Computed values

* orthorhombic TiBrI₂ (Ama2, No. 40), uniaxially strained by +3% along [010]: vdW-DF-cx (remark: doubtful: the k-mesh, or the interpolation on it, may be too coarse) magnetization M 0.12 μB per atom
* tetragonal Ca₂MgPd₄Ga₃ (P4̄m2, No. 115): HSE06 computed energy gap 0.00 eV
* tetragonal Ni₅Ag₂Sb (I4/mmm, No. 139): LDA (remark: doubtful: it includes the strain energy of another functional's geometry) E_form 0.01 eV/atom
* Pd3In7 (Im-3m), +1.2% uniaxial strain along [001]: r²SCAN total energy per atom referenced to zero strain 1.074 meV per atom, uniaxial tensile stress (negative in compression) 1.373 GPa